{"compound": "orthorhombic Y₃Co₃Si₇", "space_group": "#38", "method": "DFT (r2SCAN)", "bulk modulus B_0 [GPa]": 133}
{"compound": "V6CoSn", "space_group": "Pm-3", "method": "DFT (r2SCAN)", "density of electronic states at ε_F [per eV per atom]": 1.10}
{"compound": "rhombohedral Ba₂Pt₆ZnSi", "space_group": "#166", "method": "DFT (r2SCAN)", "average volume per atom [Å3/atom]": 21.4}
{"compound": "K2Ag2GeSe4", "space_group": "Fddd", "method": "r2SCAN+rVV10", "energy offset between the first and second valence bands [eV]": 0.14}
{"compound": "cubic Na₆HgBr₆Cl₂", "space_group": "#225", "method": "r2SCAN+rVV10", "calculated band gap [eV]": 2.38}
{"compound": "cubic RbPbCl₃", "method": "GW (G0W0 from r2SCAN)", "calculated min. direct gap [eV]": 3.85, "Z factor at the valence band edge": 0.80, "CBM quasiparticle weight Z": 0.82, "calculated band gap with SOC [eV]": 2.55, "calculated direct band gap with SOC [eV]": 2.55}
{"compound": "orthorhombic BaAg₅Sn₂", "space_group": "#71", "method": "DFT (r2SCAN)", "average volume per atom [Å3/atom]": 23.9}
{"compound": "tetragonal Hf₃Mn₂Zn", "space_group": "#123", "method": "r2SCAN + SOC", "manganese orbital moment m_orb for S ∥ c [μB]": -0.032, "Mn orbital magnetic moment (spin quantization axis along a) [μB]": -0.043}
{"compound": "tetragonal Y₂Pd₉Sb", "space_group": "#123", "method": "DFT (r2SCAN)", "shear modulus G [GPa]": 59.9, "elastic modulus [GPa]": 158, "lateral contraction ratio ν": 0.32, "density ρ [g/cc]": 10.3, "bulk modulus −V(∂P/∂V) [GPa]": 146, "universal anisotropy index (5G_V/G_R + K_V/K_R − 6)": 0.26}
{"compound": "monoclinic Ca₈Mg₂Au", "space_group": "#12", "method": "DFT (r2SCAN)", "gold 5d occupation number per atom": 9.8, "occupied Au 5d band center relative to the Fermi level [eV]": -4.71}
{"compound": "tetragonal Ca₂Pd₄InGe₃", "space_group": "#115", "method": "DFT (r2SCAN)", "remark": "metallic, and in good metals electrons carry most of the heat", "B/G ratio": 3.71, "longitudinal wave speed c_L [km s⁻¹]": 4.26, "shear wave velocity [km s⁻¹]": 1.90, "average speed of sound [km s⁻¹]": 2.14, "T_D [K]": 237, "κ_min [W m⁻¹ K⁻¹]": 0.62}
{"compound": "tetragonal Ti₅Fe₄Ni", "space_group": "#123", "method": "DFT (r2SCAN)", "bulk modulus B_0 [GPa]": 125}
{"compound": "hexagonal Hf₃MnAl₃Si₂", "space_group": "#189", "method": "DFT (r2SCAN)", "shear modulus G [GPa]": 91.2, "elastic modulus [GPa]": 224, "lateral contraction ratio ν": 0.23, "density ρ [g/cc]": 8.27, "bulk modulus −V(∂P/∂V) [GPa]": 136, "universal anisotropy index (5G_V/G_R + K_V/K_R − 6)": 0.30}
{"compound": "MgO", "method": "DFT (r2SCAN)", "stiffness matrix element C11 [GPa]": 311, "stiffness matrix element C12 [GPa]": 94.7, "stiffness matrix element C44 [GPa]": 157, "experimental value": "C11 = 297 GPa (rocksalt, 298 K), C12 = 95.36 GPa (single crystal, 298 K), C44 = 156.13 GPa (single crystal, 298 K)"}
{"compound": "AgMn3Sn2S8", "space_group": "R3m", "method": "DFT (r2SCAN)", "tin 5p occupation number per atom": 1.9, "sulfur 3p occupation number per atom": 4.8, "occupied S 3p band center relative to the Fermi level [eV]": -3.54}
{"compound": "antifluorite Rh₂As", "method": "DFT (r2SCAN)", "unscreened Drude plasma energy [eV]": 6.31, "lowest-energy plasmon [eV]": 12.80, "solar absorptance at zero transmittance [%]": 43, "light transmittance τ_v of a 10 nm layer [%]": 26, "mean imaginary dielectric constant ε₂ due to interband transitions at wavelengths of 800 to 2500 nm": 14}
{"compound": "RaZrO3", "space_group": "Pm-3m", "method": "DFT (r2SCAN)", "density-of-states mass of conduction electrons [m₀]": 1.8, "300 K effective density of conduction-band states N_C [per cm³]": 6e+19, "energy difference between the first and second conduction bands [eV]": 0.00, "hole effective mass [m₀]": 2.2, "m*_DOS,h [m₀]": 9.6, "effective valence band density of states (300 K) [per cm³]": 7.4e+20}
{"compound": "orthorhombic SrMg₄Ni", "space_group": "#51", "method": "DFT (r2SCAN)", "calculated band gap [eV]": 0.00}
{"compound": "orthorhombic Pd₂Ag₅Ga", "space_group": "#55", "method": "DFT (r2SCAN)", "gallium 4p occupation number per atom": 2.3, "occupied Ga 4p band center relative to the Fermi level [eV]": -3.69}
{"compound": "trigonal AgCuNpCl₆", "space_group": "#163", "method": "r2SCAN+U+rVV10", "barycentre of the filled part of the Np 5f band referenced to the valence band edge E_v [eV]": -1.40, "chlorine 3p occupation number per atom": 5.4, "barycentre of the filled part of the Cl 3p band referenced to the valence band edge E_v [eV]": -3.41}
{"compound": "CsGdW2O8", "space_group": "P-3m1", "method": "r2SCAN shifted to the HSE06 gap", "ordinary index n_o at 589 nm (E ⊥ c)": 1.73, "refractive index n_c at 589 nm": 1.76}
{"compound": "monoclinic Ac₂O(CN₂)₂", "space_group": "#15", "method": "DFT (r2SCAN)", "calculated min. direct gap [eV]": 4.31, "calculated band gap with SOC [eV]": 4.01}
{"compound": "orthorhombic KNaReH₉", "space_group": "#62", "method": "DFT (r2SCAN)", "main component V_zz of the EFG tensor at K [×10²¹ V/m²]": 0.52, "K quadrupolar asymmetry parameter η_Q": 0.59, "absolute value of eQV_zz/h at the potassium nucleus [MHz]": 0.759, "highest NQR transition frequency for K [MHz]": 0.401, "main component V_zz of the EFG tensor at Na [×10²¹ V/m²]": -0.25, "Na quadrupolar asymmetry parameter η_Q": 0.32}
{"compound": "La2NiGa12", "space_group": "P4/nbm", "method": "DFT (r2SCAN)", "main component V_zz of the EFG tensor at La [×10²¹ V/m²]": -1.42, "La quadrupolar asymmetry parameter η_Q": 0.38, "absolute value of eQV_zz/h at the lanthanum nucleus [MHz]": 7.08, "highest NQR transition frequency for La [MHz]": 1.49, "main component V_zz of the EFG tensor at Ni [×10²¹ V/m²]": -1.88, "Ni quadrupolar asymmetry parameter η_Q": 0.00}
{"compound": "orthorhombic In₁₃Bi₃", "space_group": "#38", "method": "DFT (r2SCAN)", "d_NN(In–In) [angstrom]": 3.18, "closest In–Bi contact distance [angstrom]": 3.19}
{"compound": "triclinic C₁₀H₉NO₆Zn", "space_group": "#2", "method": "r2SCAN+rVV10", "shear modulus G [GPa]": 9.9, "elastic modulus [GPa]": 26.2, "lateral contraction ratio ν": 0.32, "density ρ [g/cc]": 1.98, "bulk modulus −V(∂P/∂V) [GPa]": 16.2, "universal anisotropy index (5G_V/G_R + K_V/K_R − 6)": 9.3}
{"compound": "cubic Cs₂TlAlF₆", "space_group": "#225", "method": "DFT (r2SCAN)", "density-of-states mass of conduction electrons [m₀]": 6.1, "300 K effective density of conduction-band states N_C [per cm³]": 3.8e+20, "energy difference between the first and second conduction bands [eV]": 0.03, "hole effective mass [m₀]": 4.7, "m*_DOS,h [m₀]": 15, "effective valence band density of states (300 K) [per cm³]": 1.5e+21}
{"compound": "cubic K₄CePa₃O₁₂", "space_group": "#229", "method": "DFT (r2SCAN)", "N_5d(E_F) of Ce in states/(eV·Ce atom)": 0.045, "N_4f(E_F) of Ce in states/(eV·Ce atom)": 0.44, "N_6d(E_F) of Pa in states/(eV·Pa atom)": 0.028, "N_5f(E_F) of Pa in states/(eV·Pa atom)": 0.26, "N_2p(E_F) of O in states/(eV·O atom)": 0.49}
{"compound": "Ba4YSn3O12", "space_group": "Im-3m", "method": "DFT (r2SCAN)", "plasma frequency [eV]": 1.30, "r.m.s. Fermi speed [×10⁵ m/s]": 1.66, "figure of merit ρ_0λ [×10⁻¹⁶ Ω m²]": 49.7, "spin polarization of the current [%]": -97}
{"compound": "rhombohedral Na₄PaHf₃S₈", "space_group": "#166", "method": "DFT (r2SCAN)", "average volume per atom [Å3/atom]": 20.2}
{"compound": "cubic ScAgAuZn", "space_group": "#216", "method": "DFT (r2SCAN)", "real part ε_1 of the complex permittivity for 633 nm light": -7.2, "imaginary part of the dielectric function at 633 nm": 6.8}
{"compound": "monoclinic Cs₂TaCl₄F₂", "space_group": "#12", "method": "r2SCAN+rVV10", "energy above hull (E_hull) [meV per atom]": 18, "E_coh [eV atom⁻¹]": 4.37, "density ρ [g/cc]": 4.08, "formation energy with SOC [eV atom⁻¹]": -2.492}